AgNi₂CoF₈ in #65, at 300 K
functional: r2SCAN+U
cutoff frequency for 50% of the phonon heat transport: 78 cm⁻¹
cutoff frequency for 90% of the phonon heat transport: 205 cm⁻¹

ordered CaSn₀.₅Ge₀.₅N₂ in #31
functional: r2SCAN meta-GGA
remark: signs depend on the cell's orientation
Pockels coefficient r51: 0.78 pm/V
Pockels coefficient r33: -0.69 pm/V
Pockels coefficient r23: -0.63 pm/V
Pockels coefficient r42: -0.25 pm/V
Pockels coefficient r13: 0.24 pm/V

TlCuHfS3 in Cmcm, at 300 K
functional: r2SCAN meta-GGA
cutoff frequency for 50% of the phonon heat transport: 80 cm⁻¹
cutoff frequency for 90% of the phonon heat transport: 196 cm⁻¹

C₅H₁₂CuIN₂S in #2
functional: r2SCAN+rVV10 and r2SCAN
frequency of the strongest IR mode: 2130 cm⁻¹
intensity of the strongest infrared line: 696 km/mol
total infrared absorption intensity: 1508 km/mol
highest LO frequency of the IR-active modes: 3158 cm⁻¹